| Compound | Space group | Case | experiment | Functional | Result |
|---|---|---|---|---|---|
| MgTe | Fm-3m | - | - | DFT (PBEsol) | Voigt–Reuss–Hill shear modulus 33.15 GPa; Hill-averaged Young's modulus 81.56 GPa; elastic stiffness constant C11 100.3 GPa; elastic stiffness constant C12 25.34 GPa; elastic stiffness constant C44 30.54 GPa |
| rhombohedral potassium niobium oxide | - | -0.5% strain applied along the [0001] axis | - | HSE06@PBE | theoretical Eg^dir 4.796 eV |
| LiIrIn2 | Fm-3m, No. 225 | - | - | BLYP | DOS within ~0.2 eV of EF 0.458 states/eV per atom; average band velocity magnitude at EF 7.634 10⁵ m/s |
| wurtzite ZnS | P63mc | +2.4% uniaxial strain along [0001], other dimensions held | - | DFT (PBEsol) | energy relative to the unstrained structure 4.077 meV/atom; uniaxial stress (tension positive) 3.458 GPa |
| HfPd2Li | Fm-3m | - | - | DFT-LDA | DOS within ~0.2 eV of EF 0.590 states/eV per atom; average band velocity magnitude at EF 6.005 10⁵ m/s |
| MgCd3Te4 | Cm, No. 8 | - | - | DFT (PBEsol) | average nearest-neighbor distance around Cd (CN = 4) 2.812 Å; average nearest-neighbor distance around Mg (CN = 4) 2.789 Å |
| rock-salt strontium sulphide | Fm-3m, No. 225 | under biaxial strain of +0.75% in the (001) plane | unstrained SrS (cubic, Fm-3m): density = 3.7 g/cm³ (288 K) | DFT (PBEsol) | theoretical density 3.692 g cm⁻³; avg. NN distance rNN 2.977 Å; shortest Sr–neighbor distance in the first coordination shell 2.977 Å; d_max from Sr to its first coordination shell 3.006 Å; strain along the (001) plane normal -0.221 % |
| Na | P63/mmc | - | Na (Im-3m): bulk modulus = 6.3 GPa (293 K) | DFT-LDA | incompressibility 9 GPa |